Simulation summary

HSE03+SOC run on Y2CF2 (space group P-3m1), (11-20) surface plane, 5.4 Å film finished: calculated lowest direct band-gap energy E_dir = 0.971 eV
HSE06 hybrid DFT run on Y2Ir4RhB4 (space group Fmmm), neutral Ir vacancy (site 2 of 2), 33-atom cell, from the pure elements (remark: doubtful: it includes the strain energy of another functional's geometry) finished: E_form = 3.31 eV
HISS run on BaSr2Sc2O6 (space group I4/mmm), substitutional Ca impurity at the Sr site, 1 in 6 finished: calculated widest DOS gap near the Fermi level EF = 3.956 eV, calculated HOMO-LUMO gap = 3.956 eV
r2SCAN+D3(BJ) run on In4NP3 (space group P3m1), (11-20) surface plane, 10.0 Å film finished: E_vac − E_VBM = 5.35 eV